Q: What does r²SCAN+rVV10 give for MgTe (space group Pnnm)?
A: The calculated density is 3.74 g/cc and the cohesive energy is 3.15 eV atom⁻¹.
In the lab, MgTe (phase not stated) shows a cohesive energy of 571 kJ/mol, or 2.96 eV per atom (heats of formation). In the lab, MgTe (wurtzite, P63mc) shows a density of 3.85 g/cm³.

Task: estimate the r²SCAN+U result for Cs₂KFeF₆ (space group Fm3̄m).
Answer: modulus of elasticity in shear 20 GPa and E-modulus 51 GPa

Q: What does r2SCAN meta-GGA give for ThVO4 (space group I41/amd)?
A: The formation enthalpy is -3.37 eV atom⁻¹.

Q: What does r2SCAN meta-GGA give for MnNiSi2 (space group P21)?
A: The largest atom-resolved magnetic moment is 1.69 μB, the saturation magnetization is 0.00 T, the absolute DOS spin polarization at EF is 0.00 % and the energy gain of the FM state over the most stable alternative spin configuration is -29 meV per magnetic atom.